formula; symmetry; functional; constant-volume specific heat capacity at 298 K [J/(g K)]
rock-salt barium telluride; Fm3̄m, No. 225; r²SCAN+rVV10; 0.186
half-Heusler LuNiSb; F-43m; r²SCAN; 0.202
Bi5Ga3Cl12; R-3c; r²SCAN+rVV10; 0.280
Bi₂Mg₄O₉; P3̄c1, No. 165; r²SCAN; 0.433
Sn(SCN)F; Pnma, No. 62; r²SCAN+rVV10; 0.511
Tl₃TaSe₄ (thallium tantalum selenide); I4̄3m, No. 217; r²SCAN+rVV10; 0.174
delafossite YCuO₂; R3̄m, No. 166; r²SCAN; 0.439
AlSiP; P3m1, No. 156; r²SCAN; 0.705
ScNbPd₂Sn₂; Pmn2₁, No. 31; r²SCAN; 0.241
E-type gadolinium pyrosilicate; Pnma, No. 62; r²SCAN; 0.394
Cu₂GaAlS₄; I4̄, No. 82; r²SCAN; 0.499
ZnAl₂Se₃S; P1, No. 1; r²SCAN; 0.403
CuS3O9; Cc; r²SCAN; 0.708
AuSO4; P-1; r²SCAN+rVV10; 0.338
BaCrSe₂F; P2₁/m, No. 11; r²SCAN; 0.317
Ca₃GaN₃; Cmcm, No. 63; r²SCAN; 0.619